{"formula": "Cu3SbSe4", "sg": "R3m", "case": "at 1.5 GPa", "xc": "DFT (PBE)", "cell length a [angstrom]": 3.944, "c lattice constant [angstrom]": 40.76, "density [g/cm^3]": 5.700, "mean nearest-neighbour (NN) spacing [angstrom]": 2.418, "minimum first-shell distance around Se [angstrom]": 2.342, "maximum first-shell bond length around selenium [angstrom]": 2.426, "observed": "Cu3SbSe4 (I-42m) at ambient pressure: density 6 g/cm³ (298 K, pycnometric)"}
{"formula": "ordered AlAs₀.₅Sb₀.₅", "sg": "R3m, No. 160", "case": "+0.8% equibiaxial strain in (0001)", "xc": "DFT (PBE)", "cell length a [angstrom]": 4.264, "c lattice constant [angstrom]": 20.69, "density [g/cm^3]": 3.833, "mean nearest-neighbour (NN) spacing [angstrom]": 2.549, "minimum first-shell distance around Al [angstrom]": 2.489, "maximum first-shell bond length around aluminum [angstrom]": 2.691}
{"formula": "CuGe₂SnO₅", "sg": "P3m1, No. 156", "case": "uniaxial strain ∥ [11̄00]: +0.75%", "xc": "rev-vdW-DF2", "cell length a [angstrom]": 3.188, "c lattice constant [angstrom]": 15.19, "density [g/cm^3]": 5.089, "mean nearest-neighbour (NN) spacing [angstrom]": 2.018, "minimum first-shell distance around Sn [angstrom]": 2.096, "maximum first-shell bond length around tin [angstrom]": 2.125}
{"formula": "ordered Mg₀.₅Cd₀.₂₅Zn₀.₂₅O", "sg": "P3m1, No. 156", "case": "+2% equibiaxial strain in (112̄0)", "xc": "DFT (PBEsol)", "cell length a [angstrom]": 3.356, "c lattice constant [angstrom]": 10.97, "density [g/cm^3]": 4.603, "mean nearest-neighbour (NN) spacing [angstrom]": 2.006, "minimum first-shell distance around O [angstrom]": 1.970, "maximum first-shell bond length around oxygen [angstrom]": 2.220}
{"formula": "SrNb₂C₂", "sg": "P2/m, No. 10", "case": "-1% equibiaxial strain in (010)", "xc": "DFT (r2SCAN)", "cell length a [angstrom]": 4.981, "length of lattice vector b [angstrom]": 3.288, "c lattice constant [angstrom]": 5.745, "density [g/cm^3]": 5.695, "mean nearest-neighbour (NN) spacing [angstrom]": 2.204, "minimum first-shell distance around C [angstrom]": 1.992}
{"formula": "LuNi₂Si₂", "sg": "I4/mmm, No. 139", "case": "-2% equibiaxial strain in (001)", "xc": "DFT (r2SCAN)", "cell length a [angstrom]": 3.812, "c lattice constant [angstrom]": 9.622, "density [g/cm^3]": 8.278, "mean nearest-neighbour (NN) spacing [angstrom]": 2.400, "minimum first-shell distance around Si [angstrom]": 2.265, "maximum first-shell bond length around silicon [angstrom]": 2.365}
{"formula": "Mg₂ZnO₃", "sg": "P3m1, No. 156", "case": "-1.6% equibiaxial strain in (0001)", "xc": "DFT (r2SCAN)", "cell length a [angstrom]": 3.215, "c lattice constant [angstrom]": 15.59, "density [g/cm^3]": 3.854, "mean nearest-neighbour (NN) spacing [angstrom]": 1.959, "minimum first-shell distance around Zn [angstrom]": 1.971, "maximum first-shell bond length around zinc [angstrom]": 1.980}
{"formula": "TaNb₂CN₂", "sg": "C2, No. 5", "case": "+2.4% equibiaxial strain in (100)", "xc": "DFT-LDA", "cell length a [angstrom]": 6.315, "length of lattice vector b [angstrom]": 5.227, "c lattice constant [angstrom]": 4.193, "density [g/cm^3]": 10.21, "mean nearest-neighbour (NN) spacing [angstrom]": 2.195, "minimum first-shell distance around N [angstrom]": 2.189}
{"formula": "PtCu₃", "sg": "Pmmm, No. 47", "xc": "DFT (PBE)", "cell length a [angstrom]": 2.720, "length of lattice vector b [angstrom]": 3.585, "c lattice constant [angstrom]": 5.304, "density [g/cm^3]": 12.38, "mean nearest-neighbour (NN) spacing [angstrom]": 2.575}
{"formula": "HfVO₄", "sg": "P2₁, No. 4", "case": "NSP calculation", "xc": "DFT (PBEsol)", "cell length a [angstrom]": 4.874, "length of lattice vector b [angstrom]": 5.009, "c lattice constant [angstrom]": 5.012, "density [g/cm^3]": 8.075, "mean nearest-neighbour (NN) spacing [angstrom]": 1.966}
{"formula": "TiSiC₂", "sg": "P3m1, No. 156", "case": "uniaxial strain ∥ [0001]: -1%", "xc": "DFT (PBE)", "cell length a [angstrom]": 3.208, "c lattice constant [angstrom]": 10.55, "density [g/cm^3]": 3.531, "mean nearest-neighbour (NN) spacing [angstrom]": 1.941, "minimum first-shell distance around Si [angstrom]": 1.890, "maximum first-shell bond length around silicon [angstrom]": 1.945}
{"formula": "TiW₃C₂N₂", "sg": "P3m1, No. 156", "case": "uniaxial strain ∥ [11̄00]: +1.6%", "xc": "DFT (PBEsol)", "cell length a [angstrom]": 2.913, "c lattice constant [angstrom]": 11.20, "density [g/cm^3]": 13.29, "mean nearest-neighbour (NN) spacing [angstrom]": 2.157, "minimum first-shell distance around W [angstrom]": 2.134, "maximum first-shell bond length around tungsten [angstrom]": 2.226}
{"formula": "Ba₂SrTi₃O₉", "sg": "Cmmm, No. 65", "case": "uniaxial strain ∥ [010]: -1.2%", "xc": "DFT (PBE)", "cell length a [angstrom]": 5.661, "length of lattice vector b [angstrom]": 16.73, "c lattice constant [angstrom]": 4.006, "density [g/cm^3]": 5.691, "mean nearest-neighbour (NN) spacing [angstrom]": 2.143, "minimum first-shell distance around Ba [angstrom]": 2.792}
{"formula": "ordered Sb₂S₀.₅Te₂.₅", "sg": "Pm, No. 6", "xc": "PBE+D3(BJ)", "cell length a [angstrom]": 7.277, "length of lattice vector b [angstrom]": 4.209, "c lattice constant [angstrom]": 10.17, "density [g/cm^3]": 6.340, "mean nearest-neighbour (NN) spacing [angstrom]": 2.913, "β (conventional cell) [°]": 103.3}
{"formula": "ordered ZrS₀.₅SeTe₀.₅", "sg": "P3m1, No. 156", "xc": "PBE+D3(BJ)", "cell length a [angstrom]": 3.681, "c lattice constant [angstrom]": 25.26, "density [g/cm^3]": 5.603, "mean nearest-neighbour (NN) spacing [angstrom]": 2.688, "minimum first-shell distance around Te [angstrom]": 2.913, "maximum first-shell bond length around tellurium [angstrom]": 2.929}
{"formula": "Y3Cu2", "sg": "P63/m", "xc": "DFT (PBEsol)", "cell length a [angstrom]": 7.494, "c lattice constant [angstrom]": 4.748, "density [g/cm^3]": 5.664, "mean nearest-neighbour (NN) spacing [angstrom]": 2.761, "minimum first-shell distance around Y [angstrom]": 2.858, "maximum first-shell bond length around yttrium [angstrom]": 3.591}
{"formula": "ordered LaBr₁.₅I₁.₅", "sg": "P6̄, No. 174", "xc": "DFT (PBE)", "cell length a [angstrom]": 8.584, "c lattice constant [angstrom]": 4.553, "density [g/cm^3]": 5.133, "mean nearest-neighbour (NN) spacing [angstrom]": 3.201}
{"formula": "ordered In₀.₅Ga₀.₅S₀.₅Se₀.₅", "sg": "R3m, No. 160", "case": "+1.6% equibiaxial strain in (0001)", "xc": "PBE+D3(BJ)", "cell length a [angstrom]": 3.881, "c lattice constant [angstrom]": 23.73, "density [g/cm^3]": 4.757, "mean nearest-neighbour (NN) spacing [angstrom]": 2.523, "minimum first-shell distance around S [angstrom]": 2.537, "maximum first-shell bond length around sulfur [angstrom]": 2.537}
{"formula": "Cu₂ZnSnO₄", "sg": "P3̄m1, No. 164", "xc": "DFT (PBEsol)", "cell length a [angstrom]": 3.248, "c lattice constant [angstrom]": 11.44, "density [g/cm^3]": 5.964, "mean nearest-neighbour (NN) spacing [angstrom]": 1.885}
{"formula": "Nb₇V", "sg": "P2/m, No. 10", "xc": "DFT (PBEsol)", "cell length a [angstrom]": 2.828, "length of lattice vector b [angstrom]": 9.096, "c lattice constant [angstrom]": 5.356, "density [g/cm^3]": 8.583, "mean nearest-neighbour (NN) spacing [angstrom]": 2.745, "β (conventional cell) [°]": 100.0}
{"formula": "ordered Hf₀.₅Zr₀.₅N", "sg": "P4mm, No. 99", "xc": "DFT (PBEsol)", "cell length a [angstrom]": 3.192, "c lattice constant [angstrom]": 13.62, "density [g/cm^3]": 10.69, "mean nearest-neighbour (NN) spacing [angstrom]": 2.247}
{"formula": "WTiMoS6", "case": "sheet, +0.5% uniaxial strain in its plane, at right angles to a shortest lattice vector", "xc": "DFT (PBE)", "cell length a [angstrom]": 3.222, "length of lattice vector b [angstrom]": 16.95, "mean nearest-neighbour (NN) spacing [angstrom]": 2.408, "thickness between the outermost atoms [angstrom]": 3.193, "minimum first-shell distance around S [angstrom]": 2.389, "maximum first-shell bond length around sulfur [angstrom]": 2.512}
{"formula": "InGa₂PAs₂", "sg": "P3m1, No. 156", "case": "uniaxial strain ∥ [112̄0]: +1%", "xc": "DFT (PBE)", "cell length a [angstrom]": 4.108, "c lattice constant [angstrom]": 10.11, "density [g/cm^3]": 4.859, "mean nearest-neighbour (NN) spacing [angstrom]": 2.496, "minimum first-shell distance around In [angstrom]": 2.578, "maximum first-shell bond length around indium [angstrom]": 2.598}
{"formula": "LaBiAl₂O₆", "sg": "Fm3̄m, No. 225", "xc": "DFT (PBEsol)", "cell length a [angstrom]": 7.526, "density [g/cm^3]": 7.758, "mean nearest-neighbour (NN) spacing [angstrom]": 2.037}
{"formula": "α-Si3N4", "sg": "P31c", "case": "+1.6% uniaxial strain along [0001]", "xc": "DFT (PBEsol)", "cell length a [angstrom]": 7.745, "c lattice constant [angstrom]": 5.725, "density [g/cm^3]": 3.133, "mean nearest-neighbour (NN) spacing [angstrom]": 1.737, "minimum first-shell distance around N [angstrom]": 1.733, "maximum first-shell bond length around nitrogen [angstrom]": 1.762, "observed": "unstrained Si3N4 (hexagonal, P31c): a = 7.748, c = 5.618 Å (298 K, hexagonal form with the longer c axis); unstrained Si3N4 (α, P31c): density 3.2 g/cm³ (300 K)"}
{"formula": "Ti₄FeIr₂Co", "sg": "R3̄m, No. 166", "xc": "DFT (PBEsol)", "cell length a [angstrom]": 4.269, "c lattice constant [angstrom]": 20.92, "density [g/cm^3]": 10.42, "mean nearest-neighbour (NN) spacing [angstrom]": 2.607}
{"formula": "In4TeSeS2", "sg": "P3m1", "xc": "r2SCAN+D3(BJ)", "cell length a [angstrom]": 4.025, "c lattice constant [angstrom]": 16.76, "density [g/cm^3]": 5.154, "mean nearest-neighbour (NN) spacing [angstrom]": 2.637}
{"formula": "AuAlI4", "sg": "R-3m", "case": "at 0.5 GPa", "xc": "PBE+D3(BJ)", "cell length a [angstrom]": 4.074, "c lattice constant [angstrom]": 38.12, "density [g/cm^3]": 6.652, "mean nearest-neighbour (NN) spacing [angstrom]": 2.893, "minimum first-shell distance around Al [angstrom]": 2.877, "maximum first-shell bond length around aluminum [angstrom]": 2.877}
{"formula": "ordered Sn₀.₂Si₀.₈C", "sg": "R3m, No. 160", "xc": "DFT (PBEsol)", "cell length a [angstrom]": 3.175, "c lattice constant [angstrom]": 39.19, "density [g/cm^3]": 4.239, "mean nearest-neighbour (NN) spacing [angstrom]": 1.903, "minimum first-shell distance around C [angstrom]": 1.844, "maximum first-shell bond length around carbon [angstrom]": 2.051}
{"formula": "Ge₃Ta₅C₅Sn₃", "sg": "P3m1, No. 156", "xc": "rev-vdW-DF2", "cell length a [angstrom]": 3.332, "c lattice constant [angstrom]": 29.58, "density [g/cm^3]": 8.984, "mean nearest-neighbour (NN) spacing [angstrom]": 2.231, "minimum first-shell distance around Ta [angstrom]": 2.042, "maximum first-shell bond length around tantalum [angstrom]": 2.756}
{"formula": "KNaPbN₂", "sg": "P4̄m2, No. 115", "case": "uniaxial strain ∥ [110]: +0.75%", "xc": "DFT (PBE)", "cell length a [angstrom]": 4.115, "c lattice constant [angstrom]": 6.430, "density [g/cm^3]": 4.533, "mean nearest-neighbour (NN) spacing [angstrom]": 2.469, "minimum first-shell distance around Pb [angstrom]": 2.358, "maximum first-shell bond length around lead [angstrom]": 2.358}
{"formula": "ThCu₂Sn₂", "sg": "P4/nmm, No. 129", "case": "+1% equibiaxial strain in (001)", "xc": "DFT (r2SCAN)", "cell length a [angstrom]": 4.485, "c lattice constant [angstrom]": 10.39, "density [g/cm^3]": 9.478, "mean nearest-neighbour (NN) spacing [angstrom]": 2.712, "maximum first-shell bond length around thorium [angstrom]": 3.528, "(001) out-of-plane strain [%]": -1.413}